{"formula": "MoO2I2* → MoOI2* + O* on Mo(110) precovered with 10.7 H/nm²", "case": "surface cell area 1.12 nm²", "xc": "harmonic transition-state theory on RPBE//rev-vdW-DF2", "remark": "it may split as it lands; may be too fast, as any rise to the separated fragments isn't counted", "log10 of the forward rate constant in s⁻¹ (200 °C)": 9.4, "log10 of the forward rate constant in s⁻¹ (300 °C)": 10.0, "log10 of the forward rate constant in s⁻¹ (400 °C)": 10.4}